First-principles data

hafnium tin oxide HfSnO4 (space group P21/m), P21/m order with 60% unlike pairs
functional: DFT-LDA
energy relative to the P21/m ordering with 40% unlike pairs: 10.27 meV atom⁻¹